| Compound | Case | Method | Remark | Result |
|---|---|---|---|---|
| O vacancy near the interface of SiO2 on the polar faces of Al0.25Ga0.75N | within amorphous SiO2, 1.0 Å from interface 1 (Al0.25Ga0.75N (0001), metal face, against SiO2), site bound to 1 Al + 1 Si | TASK | one site in one model; a metastable level in HSE06; the same calculation in HSE06 missed its lab check | E(+1/0) − EV, with EV of Al0.25Ga0.75N 1.54 eV |
| interstitial H atom near the interface of Al2O3 with Al0.25Ga0.75N(0001) | a-Al2O3/Al0.25Ga0.75N(000-1) (N face) interface 2, 2.1 Å into the a-Al2O3, 1 O bonded at q = +1, 2 Al bonded at q = -1 | hybrid DFT (HSE06) | one site in one model; one charge is only metastable; this method missed its lab check | E(+1/0) − EV, with EV of Al0.25Ga0.75N 4.38 eV; trap depth below the Al0.25Ga0.75N conduction band edge, +1/0 transition -0.67 eV; +1/0 trap level above the valence band edge of amorphous Al2O3 5.24 eV; separation between the amorphous Al2O3 conduction-band edge and the +1/0 trap level, EC − Et 0.20 eV |
| near-interface V_Ga-H defect at Si3N4 on the polar faces of Al0.25Ga0.75N | cation-polar (0001) Al0.25Ga0.75N/Si3N4 interface #1, site 3.2 Å into Al0.25Ga0.75N | DFT (r2SCAN) | one site in one model; one charge is only metastable; a broken-symmetry spin state; the same calculation in HSE06 missed its lab check | E(+1/0) − EV, with EV of Al0.25Ga0.75N -1.20 eV |